DFT results

Calculations on RuS4Ta in P2_1/c with MACE-MPA-0 (machine-learned potential) yield a lowest optical phonon frequency at Γ (imaginary shown as negative) of -79.82 cm^-1.

Calculations on 2H-gallium antimonide with LDA yield a lowest optical phonon frequency at Γ (imaginary shown as negative) of 36.46 cm^-1.

Calculations on C3NbTaW in I4mm with PET-OMat-S (machine-learned potential) yield a lowest optical phonon frequency at Γ (imaginary shown as negative) of 93.33 cm^-1.

With r2SCAN, we obtain for ordered CdS0.5Te0.5 in P3m1 (+1% isotropic strain within the (0001) plane) a lowest optical phonon frequency at Γ (imaginary shown as negative) of 33.68 cm^-1.